crystal	symmetry	case	theory	remark	result
α-Al2O3	R-3c	Pt_Al, total magnetization (μB): 1 for q = +2, 0 for q = +1	HSE06 + one-dimensional multiphonon theory	such values missed their lab check badly, and real capture can be far faster	direct non-radiative multiphonon capture cross-section for holes at room temperature, defect initially in charge state +1 2.6e-20 cm²; direct non-radiative multiphonon capture cross-section for holes at 150 K, defect initially in charge state +1 1.4e-21 cm²; direct non-radiative multiphonon capture cross-section for holes at 450 K, defect initially in charge state +1 1.7e-19 cm²; nonradiative hole capture coefficient at room temperature, direct multiphonon emission, for a centre initially in charge state +1 2.1e-13 cm³/s; activation energy of the hole capture cross section near 300 K for charge state +1 0.12 eV
beta-Si3N4	P6_3/m	(O_N–V_N) defect complex, on N bonded to 3 Si at 1.73 Å on average and N bonded to 3 Si at 1.74 Å on average, magnetization 1 μB per cell at charge +1 and 0 μB per cell at charge 0	HSE06 + one-dimensional multiphonon theory	one charge is never the lowest (negative U); depends on where the coupling is taken; such values missed their lab check badly, and real capture can be far faster	direct non-radiative multiphonon capture cross-section for holes at room temperature, defect initially in charge state 0 5.6e-18 cm²; direct non-radiative multiphonon capture cross-section for holes at 150 K, defect initially in charge state 0 6.1e-18 cm²; direct non-radiative multiphonon capture cross-section for holes at 450 K, defect initially in charge state 0 6.6e-18 cm²; nonradiative hole capture coefficient at room temperature, direct multiphonon emission, for a centre initially in charge state 0 6.5e-11 cm³/s; activation energy of the hole capture cross section near 300 K for charge state 0 0.01 eV
cubic diamond (C)	-	In_C, total magnetization (μB): 2 for q = +1, 1 for q = 0	HISS + one-dimensional multiphonon theory with HSE06 coupling	the carrier changes its orbital on the way; from an extrapolated curve; other routes probably dominate; such values missed their lab check badly, and real capture can be far faster	direct non-radiative multiphonon capture cross-section for holes at room temperature, defect initially in charge state 0 2.7e-18 cm²
diamond cubic Si	Fd-3m	(In_Si–Ni_i) defect complex, μ_tot(q = 0) = 1 μB, μ_tot(q = -1) = 0 μB, q = 0 in a metastable atomic configuration	HSE06 + one-dimensional multiphonon theory	from an extrapolated curve; other routes probably dominate; such values missed their lab check badly, and real capture can be far faster	direct non-radiative multiphonon capture cross-section for holes at room temperature, defect initially in charge state -1 3e-14 cm²; direct non-radiative multiphonon capture cross-section for holes at 150 K, defect initially in charge state -1 2.3e-14 cm²; direct non-radiative multiphonon capture cross-section for holes at 450 K, defect initially in charge state -1 3.8e-14 cm²; nonradiative hole capture coefficient at room temperature, direct multiphonon emission, for a centre initially in charge state -1 4.6e-07 cm³/s; activation energy of the hole capture cross section near 300 K for charge state -1 0.02 eV
4H-SiC	P6_3mc	(Ge_Si–Mg_Si) defect complex, Si(h) and Si(k) sites, total magnetization 1 μ_B (q = -1) and 0 μ_B (q = -2)	HSE06 + one-dimensional multiphonon theory	the pair isn't bound at some charges; from an extrapolated curve; other routes probably dominate; such values missed their lab check badly, and real capture can be far faster	direct non-radiative multiphonon capture cross-section for holes at room temperature, defect initially in charge state -2 2.8e-16 cm²; direct non-radiative multiphonon capture cross-section for holes at 150 K, defect initially in charge state -2 3.9e-16 cm²; direct non-radiative multiphonon capture cross-section for holes at 450 K, defect initially in charge state -2 3.5e-16 cm²; nonradiative hole capture coefficient at room temperature, direct multiphonon emission, for a centre initially in charge state -2 2.6e-09 cm³/s; activation energy of the hole capture cross section near 300 K for charge state -2 0.00 eV
hafnium zirconium oxide (HfZrO4)	Pc	Y_Zr, total magnetization (μB): 1 for q = 0, 0 for q = -1	DD-r2SCAN + one-dimensional multiphonon theory with HSE06 coupling	the same atoms are lower as another defect; the host also self-traps holes; from an extrapolated curve; near or past the s-wave limit, so it only shows fast capture; such values missed their lab check badly, and real capture can be far faster	direct non-radiative multiphonon capture cross-section for holes at room temperature, defect initially in charge state -1 4.6e-13 cm²
monoclinic indium gallium zinc oxide (InGaZnO4)	P2/m	(Li_Zn–Sn_In) defect complex, cation-ordered structure, In site coordinated by 6 O, average distance 2.19 Å, total magnetic moment 1 μB for q = +1 and 0 μB for q = 0, metastable configuration for q = +1	HISS + one-dimensional multiphonon theory with HSE06 coupling	the pair isn't bound at some charges; from an extrapolated curve; such values missed their lab check badly, and real capture can be far faster	direct non-radiative multiphonon capture cross-section for holes at room temperature, defect initially in charge state 0 4.3e-15 cm²
monoclinic HfO2	-	W_i, total magnetization (μB): 0 for q = +2, 1 for q = +1	HISS + one-dimensional multiphonon theory with HSE06 coupling	depends on where the coupling is taken; such values missed their lab check badly, and real capture can be far faster	electron capture cross section by direct multiphonon emission at room temperature for the defect in charge state +2 8.7e-15 cm²
β-Ga2O3	-	(Ca_Ga–V_O) defect complex, with the O site 3-coordinated by Ga (⟨d⟩ = 1.91 Å) and the Ga site 6-coordinated by O (⟨d⟩ = 2.00 Å), net spin moment 1 μ_B at q = 0, 0 μ_B at q = -1, q = -1 metastable	HSE06 + one-dimensional multiphonon theory	one charge is never the lowest (negative U); near or past the s-wave limit, so it only shows fast capture; such values missed their lab check badly, and real capture can be far faster	electron capture cross section by direct multiphonon emission at room temperature for the defect in charge state 0 2.4e-13 cm²; electron capture cross section by direct multiphonon emission at 150 K for the defect in charge state 0 3.8e-13 cm²; electron capture cross section by direct multiphonon emission at 450 K for the defect in charge state 0 1.8e-13 cm²; Cn (300 K, direct multiphonon capture, defect charge q = 0 before capture) 5.4e-06 cm³/s; Eσ for electron capture near 300 K, initial charge state q = 0 -0.02 eV
wurtzite ZnO	P6_3mc	(N_O–V_Zn) defect complex, μ_tot(q = 0) = 1 μB, μ_tot(q = -1) = 2 μB, q = 0 in a metastable atomic configuration	r2SCAN + one-dimensional multiphonon theory with HSE06 coupling	one charge is never the lowest (negative U); may be a broken-symmetry spin state; near or past the s-wave limit, so it only shows fast capture; such values missed their lab check badly, and real capture can be far faster	direct non-radiative multiphonon capture cross-section for holes at room temperature, defect initially in charge state -1 1.7e-13 cm²
hexagonal La2O3	P-3m1	Sn on La's site, net spin 1 μB at charge -2 and 0 μB at charge -3	HSE06 + one-dimensional multiphonon theory	one charge is never the lowest (negative U); the same atoms are lower as another defect; such values missed their lab check badly, and real capture can be far faster	electron capture cross section by direct multiphonon emission at room temperature for the defect in charge state -2 2.8e-17 cm²; electron capture cross section by direct multiphonon emission at 150 K for the defect in charge state -2 6.3e-18 cm²; electron capture cross section by direct multiphonon emission at 450 K for the defect in charge state -2 5e-17 cm²; Cn (300 K, direct multiphonon capture, defect charge q = -2 before capture) 3.2e-10 cm³/s; Eσ for electron capture near 300 K, initial charge state q = -2 0.04 eV
sphalerite ZnSe	-	Ge_Zn, total magnetization (μB): 0 for q = +2, 1 for q = +1	HISS + one-dimensional multiphonon theory with HSE06 coupling	other routes probably dominate; depends on where the coupling is taken; such values missed their lab check badly, and real capture can be far faster	direct non-radiative multiphonon capture cross-section for holes at room temperature, defect initially in charge state +1 6.5e-24 cm²
alpha-quartz SiO2	-	(Al_Si–C_Si) defect complex, total magnetization (μB): 2 for q = +1, 1 for q = 0	r2SCAN + one-dimensional multiphonon theory with HSE06 coupling	from an extrapolated curve; such values missed their lab check badly, and real capture can be far faster	direct non-radiative multiphonon capture cross-section for holes at room temperature, defect initially in charge state 0 2.8e-16 cm²
bixbyite In2O3	Ia-3	interstitial H next to interstitial O, net spin 1 μB at charge +2 and 0 μB at charge +1, in a metastable form at charge +1	HSE06 + one-dimensional multiphonon theory	the pair isn't bound at some charges; the host also self-traps holes; from an extrapolated curve; the repulsion is overstated; such values missed their lab check badly, and real capture can be far faster	direct non-radiative multiphonon capture cross-section for holes at room temperature, defect initially in charge state +1 3.1e-21 cm²; direct non-radiative multiphonon capture cross-section for holes at 150 K, defect initially in charge state +1 3.2e-23 cm²; direct non-radiative multiphonon capture cross-section for holes at 450 K, defect initially in charge state +1 2.8e-20 cm²; nonradiative hole capture coefficient at room temperature, direct multiphonon emission, for a centre initially in charge state +1 1.6e-14 cm³/s; activation energy of the hole capture cross section near 300 K for charge state +1 0.15 eV
zinc-blende GaAs	F-43m	Si on As's site next to a vacancy of As, net spin 1 μB at charge +1 and 0 μB at charge 0	DD-r2SCAN + one-dimensional multiphonon theory with HSE06 coupling	one charge is never the lowest (negative U); one vibration describes it poorly; from an extrapolated curve; such values missed their lab check badly, and real capture can be far faster	direct non-radiative multiphonon capture cross-section for holes at room temperature, defect initially in charge state 0 2.8e-17 cm²
sphalerite-type CdTe	-	Pb_Cd, total magnetization (μB): 1 for q = +1, 0 for q = 0	r2SCAN + one-dimensional multiphonon theory with HSE06 coupling	from an extrapolated curve; other routes probably dominate; depends on where the coupling is taken; such values missed their lab check badly, and real capture can be far faster	direct non-radiative multiphonon capture cross-section for holes at room temperature, defect initially in charge state 0 6.4e-18 cm²
rutile SnO2	P42/mnm	Al on Sn's site, net spin 2 μB at charge +1 and 1 μB at charge 0	DD-r2SCAN + one-dimensional multiphonon theory with HSE06 coupling	from an extrapolated curve; such values missed their lab check badly, and real capture can be far faster	direct non-radiative multiphonon capture cross-section for holes at room temperature, defect initially in charge state 0 6.9e-15 cm²
monoclinic ZrO2	-	Ga_Zr, μ_tot(q = +1) = 2 μB, μ_tot(q = 0) = 1 μB, q = +1 in a metastable atomic configuration	DD-r2SCAN + one-dimensional multiphonon theory with HSE06 coupling	the same atoms are lower as another defect; the host also self-traps holes; from an extrapolated curve; near or past the s-wave limit, so it only shows fast capture; such values missed their lab check badly, and real capture can be far faster	direct non-radiative multiphonon capture cross-section for holes at room temperature, defect initially in charge state 0 8.7e-14 cm²
rutile GeO2	P42/mnm	Ag on Ge's site, net spin 0 μB at charge +1 and 1 μB at charge 0, in a metastable form at charge +1	HSE06 + one-dimensional multiphonon theory	other routes probably dominate; such values missed their lab check badly, and real capture can be far faster	direct non-radiative multiphonon capture cross-section for holes at room temperature, defect initially in charge state 0 2.9e-22 cm²; direct non-radiative multiphonon capture cross-section for holes at 150 K, defect initially in charge state 0 4.4e-22 cm²; direct non-radiative multiphonon capture cross-section for holes at 450 K, defect initially in charge state 0 2.2e-22 cm²; nonradiative hole capture coefficient at room temperature, direct multiphonon emission, for a centre initially in charge state 0 3e-15 cm³/s; activation energy of the hole capture cross section near 300 K for charge state 0 -0.02 eV
rutile TiO2	P42/mnm	Tc on Ti's site, net spin 3 μB at charge 0 and 2 μB at charge -1	DD-r2SCAN + one-dimensional multiphonon theory with HSE06 coupling	depends on the cell's size; from an extrapolated curve; such values missed their lab check badly, and real capture can be far faster	electron capture cross section by direct multiphonon emission at room temperature for the defect in charge state 0 5.3e-15 cm²
tetragonal SrTiO3	-	Mo_Ti, total magnetization (μB): 0 for q = +2, 1 for q = +1	r2SCAN + one-dimensional multiphonon theory with HSE06 coupling	depends on the cell's size; may include a distortion of the host itself; from an extrapolated curve; such values missed their lab check badly, and real capture can be far faster	electron capture cross section by direct multiphonon emission at room temperature for the defect in charge state +2 3.6e-15 cm²
zinc-blende SiGe	F-43m	Cu on Si's site, an ordered alloy, net spin 0 μB at charge -1 and 1 μB at charge -2	HSE06 + one-dimensional multiphonon theory	the spin is unsure; other routes probably dominate; such values missed their lab check badly, and real capture can be far faster	electron capture cross section by direct multiphonon emission at room temperature for the defect in charge state -1 3.3e-20 cm²; electron capture cross section by direct multiphonon emission at 150 K for the defect in charge state -1 1.4e-22 cm²; electron capture cross section by direct multiphonon emission at 450 K for the defect in charge state -1 5.4e-19 cm²; Cn (300 K, direct multiphonon capture, defect charge q = -1 before capture) 6.7e-13 cm³/s; Eσ for electron capture near 300 K, initial charge state q = -1 0.19 eV
w-AlN	-	As_Al, total magnetization (μB): 1 for q = -1, 0 for q = -2	r2SCAN + one-dimensional multiphonon theory with HSE06 coupling	one charge is never the lowest (negative U); such values missed their lab check badly, and real capture can be far faster	electron capture cross section by direct multiphonon emission at room temperature for the defect in charge state -1 5.9e-18 cm²
wurtzite GaN	P6_3mc	(Al_Ga–Zn_Ga) defect complex, total magnetization (μB): 1 for q = 0, 0 for q = -1	HSE06 + one-dimensional multiphonon theory	from an extrapolated curve; other routes probably dominate; such values missed their lab check badly, and real capture can be far faster	direct non-radiative multiphonon capture cross-section for holes at room temperature, defect initially in charge state -1 5.9e-16 cm²; direct non-radiative multiphonon capture cross-section for holes at 150 K, defect initially in charge state -1 1.3e-15 cm²; direct non-radiative multiphonon capture cross-section for holes at 450 K, defect initially in charge state -1 3.5e-16 cm²; nonradiative hole capture coefficient at room temperature, direct multiphonon emission, for a centre initially in charge state -1 5.9e-09 cm³/s; activation energy of the hole capture cross section near 300 K for charge state -1 -0.03 eV